Crystal	Space group	Case	Functional	Remark	Substitution energy E_sub [eV]
V₃TiO₈	Cmmm	Cl substituting for O (site 1 of 3), site fraction 1/16	r2SCAN	doubtful: it includes the strain energy of another functional's geometry	1.86
Mg2MnSe3	C2/m	Cl substituting for Se (site 2 of 2), 1 in 18	SevenNet-l3i5 (machine-learned potential)	-	-0.43
ZnMgTe₂	R3m	Ga substituting for Zn (site 1 of 2), site fraction 1/8	PET-OMat-S (machine-learned potential)	-	0.77
alpha-Ta	-	Sn substitutional, site fraction 1/32	PET-MAD-S 1.6 (machine-learned potential)	-	-0.17
TiZr₂HfO₈	Pm	Cl substituting for O (site 6 of 8), site fraction 1/16	MACE-MPA-0 (machine-learned potential)	-	2.40
GaAs	P-3m1	Zn substituting for Ga, site fraction 1/18	PET-MAD-S 1.6 (machine-learned potential)	-	0.19
Cd₄Mg₂Se₃Te₃	P3m1	Sb substituting for Cd (site 2 of 4), site fraction 1/12	MACE-MPA-0 (machine-learned potential)	-	1.90
Ta₃CN₂	P-6m2	vanadium substituting for Ta (next to 6 N), site fraction 1/12	PBE	-	0.34
α-Si3N4	P31c	S substituting for N (site 3 of 4), 1 in 16	PBE	-	4.87
HfSnSSe3	P3m1	Cl substituting for S, 1 in 4	PBE+D3(BJ)	-	-0.33
WNbS₃Se	P3m1	vanadium substituting for Nb, site fraction 1/4	PET-OMat-S (machine-learned potential)	doubtful: it includes the strain energy of another functional's geometry	0.30
Ta₂Se₃Te	P3m1	Bi substituting for Se (site 2 of 6), site fraction 1/18	LDA	doubtful: it includes the strain energy of another functional's geometry	1.87
Zr₂HfSe₆	P-3m1	Bi substituting for Zr, site fraction 1/8	PBEsol	doubtful: it includes the strain energy of another functional's geometry	4.33
cotunnite-type CaH₂	-	La substituting for Ca, site fraction 1/8	PBE+D3(BJ)	doubtful: it includes the strain energy of another functional's geometry	1.01
Cr₄NbTa	F-43m	Zr substituting for Ta, site fraction 1/4	SevenNet-0 (machine-learned potential)	-	0.50
HfSiC2	Cmc21	Sb substituting for Si, under +1.5% of biaxial strain in the (10-10) plane (on the ordered crystal's own axes), 1 in 8	r2SCAN	doubtful: it includes the strain energy of another functional's geometry	2.48
AgTa2Sb3	P-4m2	Pt substituting for Ag, 1 in 4	PBEsol	-	-1.13
Ga2AlNAs2	Imm2	Ge substituting for As (next to 4 Ga), 1 in 10	PET-OMAD-S (machine-learned potential)	-	1.02
CrNbN	P4/nmm	Mo substituting for Cr, site fraction 1/8	MACE-MPA-0 (machine-learned potential)	-	0.55
SnSiO₄	Cmmm	Sb substituting for Sn, site fraction 1/4	PBE+D3	doubtful: it includes the strain energy of another functional's geometry	2.06
NbTaN₂	Pmm2	C substituting for N (site 2 of 4), site fraction 1/12	PBEsol	-	1.89
In6PAs5	P2	Si substituting for As (site 3 of 3), 1 in 10	LDA	-	1.39
ZrHf₂Se₅Te	P3m1	Bi substituting for Te, site fraction 1/4	r²SCAN+rVV10	doubtful: it includes the strain energy of another functional's geometry	1.70
Pt₃NaB	P6/mmm	Pd substituting for Pt, site fraction 1/18	r²SCAN+D3(BJ)-ATM	doubtful: it includes the strain energy of another functional's geometry	0.24